DFT results

[LAK on r2SCAN geometries] non-crystalline InGaZnO₄ formed by cooling at 270 kelvin per picosecond, O atom (bonded to 2 In and 2 Zn at 1.91 to 2.34 Å), quenched structure 5, no defects (remark: such values missed their lab check; a learned potential made the glass): ¹⁷O quadrupole coupling constant (C_Q) = 3.41 MHz